Calculated properties

## V5Li6O12 [P1]
DFT-HSE06 results
theoretical band gap: 1.27 eV

## InPdTlCl6 [P312]
DFT-HSE06 results
theoretical band gap: 2.38 eV

## OsCdBr6 [C2/m]
DFT-HSE06 results
theoretical band gap: 1.74 eV

## Nb4SnBa6O18 [R-3m]
DFT-HSE06 results
theoretical band gap: 4.77 eV

## In2FeLi3O6 [C2/m]
DFT-HSE06 results
theoretical band gap: 3.68 eV

## RbMoS2O8 [P-3]
r2SCAN+U results
theoretical band gap: 4.34 eV

## NbTiEuNaO6F [Imma]
DFT-HSE06 results
theoretical band gap: 2.29 eV

## Cs2Li2HfTe4 [C222]
DFT-HSE06 results
theoretical band gap: 2.49 eV

## GaBiO2S [P4mm]
DFT-HSE06 results
theoretical band gap: 2.41 eV

## Ga2CuCaBa2F14 [C2/c]
DFT-HSE06 results
theoretical band gap: 5.21 eV

## Sr3LaAs3 [P213]
DFT-HSE06 results
theoretical band gap: 1.65 eV

## C24H32CoN10O10 [P-1]
DFT-HSE06 results
theoretical band gap: 3.48 eV